Calculated properties

We ran r²SCAN on a (30-31) slab of hexagonal KAg3Au2 (P6/mmm, No. 191) and found that its work function φ is 3.60 eV.
When a (10-13) slab of trigonal Mn3Co2Ni (P-3m1, No. 164) is calculated with r²SCAN, the work function φ is 4.20 eV.
When a (11-20) slab of hexagonal PdPb (P63/mmc, No. 194) is calculated with r²SCAN, the work function φ is 4.19 eV.
We ran r²SCAN+rVV10 on a (112) slab of tetragonal BaZnSbP (P4/nmm, No. 129) and found that its work function φ is 3.02 eV.
We ran r²SCAN on a (130) slab of orthorhombic MnRuSn (Cmcm, No. 63) and found that its work function φ is 4.56 eV.
We ran r²SCAN on a (010) slab of orthorhombic CaMnB4 (Cmmm, No. 65) and found that its work function φ is 3.10 eV.
We ran r²SCAN on the (11-20) surface of PtB (P-3m1) and found that its work function φ is 5.16 eV.
We ran r²SCAN+rVV10 on a (010) slab of orthorhombic Ta3N (Immm, No. 71) and found that its work function φ is 4.38 eV.